{"formula": "Ge(100)-p(2×2) (clean, buckled dimers)", "case": "surface Ge atom (bonded to 3 Ge, and to C of the adsorbate; 0.4 Å below the adsorbate-free surface's top heavy atom) beside reacted AlEt3 (split into C4H10Al (on Ge) and C2H5 (on Ge)), coverage = 0.78/nm2", "xc": "PBEsol ΔSCF on r2SCAN+rVV10 geometries", "remark": "its lab check passed, but had no case like this; a 3p hole stands in for the 3d one; other products may be lower", "core-level Ge 3d5/2 binding energy (from the vacuum level of the adsorbate-free surface, calibrated to one measured line) [eV]": 33.74, "core-level Ge 3d5/2 binding-energy shift (relative to the substrate's own line) [eV]": -0.08}
{"formula": "Si0.5Ge0.5(100)(2×1) surface with one chlorine atom bonded to each end of every dimer", "case": "surface Ge atom (bonded to 3 Si, and to C of the adsorbate; 2.0 Å below the adsorbate-free surface's top heavy atom) beside reacted AlMe2(OiPr) (split into C4H10AlClO (with Cl from the slab, with no bond to the surface) and CH3 (on Ge)), coverage = 0.82/nm2", "xc": "HSE06 ΔSCF on r2SCAN+rVV10 geometries", "remark": "its lab check passed, but had no case like this; one random arrangement of the alloy; a 3p hole stands in for the 3d one; other products may be lower", "core-level Ge 3d5/2 binding energy (from the vacuum level of the adsorbate-free surface, calibrated to one measured line) [eV]": 35.19, "core-level Ge 3d5/2 binding-energy shift (relative to the substrate's own line) [eV]": 0.08}